## BaAsF in C2/m, (010) surface, 4.5 Å film
HSE06 results
remark: doubtful
EA: 2.7 eV

## AgAlO2 (silver aluminium oxide), (100)-oriented slab, approx. thickness 11 Å, Au instead of the outermost Ag
MS0 results
EA: 4.1 eV

## rhombohedral GeRhTe3 in R-3, rhombohedral, isolated sheet, 2L
rVV10 results
EA: 4.7 eV

## orthorhombic Ag2SiTe3 in Cmc2_1, orthorhombic, (0 1 0) face, slab thickness = 7.6 Å
HSE12s results
EA: 3.9 eV

## rhombohedral Na2TiTeO6 in R-3, rhombohedral, (11-20) face, slab thickness = 5.4 Å
PBEsol results
EA: 3.8 eV

## monoclinic PdTeO3 in P2_1/m, monoclinic, isolated sheet, 1 monolayer
r²SCAN results
EA: 3.4 eV

## PbSnSSe in Cm, (010) surface, 10.6 Å film
LDA results
EA: 4.1 eV

## tetragonal ZrGeO4 (zirconium orthogermanate) in I4_1/a, tetragonal, (1 0 1) face, slab thickness = 8.8 Å
TASK results
EA: 1.5 eV

## CsTiO6I in P312, (11-20) surface, 5.2 Å film
r²SCAN results
EA: 4.3 eV

## K2CdGeSe4 in I-4, (100) surface, 3.8 Å film
HISS results
EA: 3.2 eV

## orthorhombic Rb2PtAs2 in Cmcm, orthorhombic, (1 0 0) face, slab thickness = 6.6 Å
HLE16 results
EA: 1.2 eV

## monoclinic InGaSe3 in Cc, monoclinic, (0 1 0) face, slab thickness = 6.0 Å
HSE06 results
EA: 4.1 eV

## monoclinic Ge2SnF8 in C2/m, monoclinic, isolated sheet, 1 monolayer
vdW-DF3-opt2 results
EA: 3.8 eV

## orthorhombic K2CuVS4 in Fddd, orthorhombic, (1 0 0) face, slab thickness = 4.0 Å
HSE06 results
EA: 3.5 eV

## Pb7S2Se2Te3 in P-1, (110) surface, 8.5 Å film
HISS+SOC results
EA: 4.1 eV

## cubic Cs2LiFeCl6 in Fm-3m, cubic, (1 1 0) face, slab thickness = 14.1 Å
PBEsol results
remark: not the ground state
EA: 5.9 eV

## tetragonal BeAg2SnS4 in I-42m, tetragonal, (1 0 0) face, slab thickness = 5.2 Å
mBEEF results
EA: 4.8 eV

## orthorhombic ScIn3GaN5 in Imm2, orthorhombic, (1 0 0) face, slab thickness = 5.2 Å
HSE06 results
remark: doubtful: the cells may differ in a second way, such as a distortion that only some of them made, so their differences needn't come from the stated change
EA: 4.2 eV

## orthorhombic KLiCu2Cl4 in I222, orthorhombic, (0 0 1) face, slab thickness = 4.0 Å
HISS results
EA: 2.0 eV

## Na3Ba3As2Bi, (10-10)-oriented slab, slab thickness of about 7 Å, surface indexed in the ordered cell
HISS results
EA: 1.8 eV

## rhombohedral InSbSeTe2 in R-3m, rhombohedral, isolated sheet, 2L
rev-vdW-DF2 results
EA: 4.6 eV

## monoclinic Rb4IrO4 in C2/m, monoclinic, (0 1 0) face, slab thickness = 9.7 Å
HSE03 results
EA: 2.6 eV

## Ag2CdSiS3Se in Cm, (010) surface, 11.7 Å film
HSE06 results
EA: 4.2 eV

## UO3 in P212121, (100) surface, 5.2 Å film
PBEsol results
EA: 5.8 eV

## CdZn3S2Te2 in P3m1, (11-20) surface, 10.3 Å film
r²SCAN results
EA: 3.7 eV

## monoclinic InGa2P3 in C2, monoclinic, (1 0 0) face, slab thickness = 17.7 Å
HSE06 results
EA: 3.8 eV

## orthorhombic Bi2SeO6 in Ccce, orthorhombic, (1 1 0) face, slab thickness = 5.3 Å
PBEsol results
EA: 3.5 eV

## MnPt3O8, neutral platinum vacancy (V_Pt) in a sheet, 36-atom host supercell
PBEsol results
remark: not the ground state
EA: 7.1 eV

## tetragonal PbB2Se4 in I422, tetragonal, (1 0 0) face, slab thickness = 7.4 Å
HSE06 results
EA: 3.7 eV

## triclinic NbSe2IBr in P-1, triclinic, isolated sheet, 1 monolayer
rVV10 results
EA: 4.3 eV

## tetragonal Ra2TeH2 in I4/mmm, tetragonal, (1 0 1) face, slab thickness = 8.5 Å
HSE06 results
EA: 0.7 eV

## orthorhombic MgZnO2 in Pmc2_1, orthorhombic, (0 1 0) face, slab thickness = 16.8 Å
WC results
EA: 3.4 eV